At the DFT (r2SCAN) level, the (110) surface plane of In2Sr6N (Fm-3m, #225) (2 Sr termination above Sr2In2N) shows a surface relaxation Δz of the outer Sr atoms (relative to the slab center, outward positive) of -0.08 Å.

According to DFT (r2SCAN), the (10-10) surface plane of InRhTb (P-62m, #189) (Tb termination above Rh) has an electron work function of 3.28 eV.

According to r2SCAN+rVV10 with HSE06 band edges, interstitial Te in PtTeSe4 (C2/m) (in the growth that favours it most) (remark: further charges may be stable) has a formation energy (EF = Eg/2) of 1.77 eV.

According to DFT (r2SCAN), the (101) surface plane of diiron carbide (Fe2C) (Pnnm, #58) (Fe termination above C) has an electron work function of 4.27 eV.

At the DFT (r2SCAN) level, neutral V_Ir in Ir6Ba4O19 (I23, #197) (iridium chemical potential at its upper limit) shows a defect formation energy (no ionic relaxation) of 7.35 eV and a ΔM_tot of 4.4 μB.

At the DFT (r2SCAN) level, a random alloy of Co2MnSi0.75Sn0.25 (Fm-3m) shows an atomic volume of 11.4 A^3/atom.

At the hybrid DFT (HSE06) level, Ga on Si's site next to P on Ge's site in zinc-blende SiGe (F-43m) (an ordered alloy) (remark: shallow levels aren't counted) shows a charge state stable across the entire band gap of 0 e.

According to DD-RSH-CAM, V_Sb in double perovskite YSr2SbO6 (remark: further charges may be stable) has a transition level ε(+3/+2) measured from the VBM of 2.05 eV, a transition level ε(+3/+2) measured down from the CBM of 5.27 eV, a transition level ε(+2/+1) measured from the VBM of 2.88 eV, a transition level ε(+2/+1) measured down from the CBM of 4.45 eV, a transition level ε(+1/-1) measured from the VBM of 2.99 eV and a transition level ε(+1/-1) measured down from the CBM of 4.34 eV.

According to r2SCAN with HSE06 band edges, F_S in 6H-zinc sulfide (P6_3mc, #186) (2b site (1/3, 2/3, 0.29), under the growth conditions most favorable for the defect) has a formation energy (EF = Eg/2) of 1.00 eV.

At the r2SCAN with HSE06 band edges level, Co_Sc in scandium(III) selenide (Sc2Se3) (C2/m, #12) (Wyckoff site 4g, x = 0, y = 0.33, z = 0) shows a no. of unpaired electrons for defect charge 0 of 0.00, a no. of unpaired electrons for defect charge -1 of 3 and a no. of unpaired electrons for defect charge -2 of 2.

At the r2SCAN+rVV10 level, the (010) surface plane of Sn2CaO3 (Pnma, #62) (Sn termination above O, from the bulk band edges) shows an ionization potential of 4.97 eV.

According to r2SCAN+rVV10 with HSE06 band edges, V_Sr in Sr3Si2As4 (C2/c, #15) (atomic position 4e: 0, 0.06, 0.25) (remark: further charges may be stable) has a no. of unpaired electrons for defect charge +1 of 1, a no. of unpaired electrons for defect charge 0 of 0.00 and a no. of unpaired electrons for defect charge -2 of 0.00.

According to DFT (r2SCAN), nickel interstitial migration in scandium oxide (Sc2O3) (bixbyite, charge state 0) (remark: this method missed its lab check) has a three-dimensional diffusion barrier of 0.81 eV.

According to DFT (r2SCAN), the (0001) surface of CdZr4(PO4)6 (R-3) (ending in Zr over 3 O, from the bulk band edges) has an ionization potential of 7.65 eV.

At the DFT (r2SCAN) level, the (123) surface plane of distorted inverse spinel lithium copper vanadate (O termination above a half layer of Li, V, 2 O, O, O, LiCu2 and O, from the bulk band edges) shows an ionization potential of 7.13 eV.

At the hybrid DFT (HSE06) level, F on O's site next to a vacancy of Hf in HfSiO4 (I41/amd) (remark: the host may rearrange around F_O–v_Hf(+1)) shows a spin magnetic moment in the +1 charge state of 0 μB.